DFT results

With r²SCAN+D4, we obtain for RhPt2Bi3 intermetallic (P3m1) an enthalpy of formation of -0.11 eV per atom. With r²SCAN, we obtain for TbFeC2 (Amm2) an enthalpy of formation of -0.29 eV per atom.